Computed values

C7H5I2NO2 (space group #2) by r2SCAN+D3(BJ) → crystallographic density D_x 2.852 g/cm³, mean NN distance 1.262 angstrom, a 4.418 angstrom, lattice parameter b 9.106 angstrom, unit cell dimension c 11.95 angstrom, avg. 1NN shell distance (I site) 2.096 angstrom
SrCl2 (space group P63/mmc) by HSE06 → crystallographic density D_x 3.431 g/cm³, mean NN distance 3.059 angstrom, a 5.013 angstrom, unit cell dimension c 7.050 angstrom, avg. 1NN shell distance (Cl site) 3.318 angstrom [experiment: SrCl2 (Fm-3m): density = 3.1 g/cm³]
ordered Sr0.5Ca0.5Co2O2 (space group #97) by r2SCAN → crystallographic density D_x 4.568 g/cm³, mean NN distance 2.038 angstrom, a 6.354 angstrom, unit cell dimension c 7.698 angstrom, mean bond length between the O site and its 3 nearest neighbours 1.873 angstrom
CuPd2Sc3 (space group #164) by r2SCAN → crystallographic density D_x 6.467 g/cm³, mean NN distance 2.825 angstrom, a 4.632 angstrom, unit cell dimension c 11.37 angstrom, avg. 1NN shell distance (Pd site) 2.962 angstrom